Computed values

The Mg-B pair (Mg_Ga–B_Ga) in wurtzite gallium nitride (charge -1, C1 symmetry, local vibrational mode: the 3rd highest of 8) was studied in DFT (r2SCAN) (remark: may lie within the host's longitudinal optical band), where its fraction of the mode's kinetic energy localized on the defect's B atom equals 0.26, its fractional contribution to the kinetic energy of the mode from one nitrogen atom located 1.71 Å from the defect boron equals 0.12, its fractional contribution to the kinetic energy of the mode from one nitrogen atom located 1.69 Å from the defect boron equals 0.10, its fraction of the mode's kinetic energy on a nearby N atom (larger contribution of 2 such atoms) equals 0.09, its fractional contribution to the kinetic energy of the mode from one nitrogen atom located 1.59 Å from the defect boron equals 0.07 and its fraction of the mode's kinetic energy on a nearby N atom (smaller contribution of 2 such atoms) equals 0.03. Within DFT (r2SCAN), Y on Hf's site next to interstitial H in HfZrO4 (Pc) (polar orthorhombic phase, Hf and Zr in alternate (001) planes, charge 0, C1 symmetry, local vibrational mode: the highest of 2, mainly a stretch of O-H) is found to have a fraction of the mode's kinetic energy localized on the defect's H atom of 0.94 and a fractional contribution to the kinetic energy of the mode from one oxygen atom located 0.97 Å from the defect hydrogen of 0.06.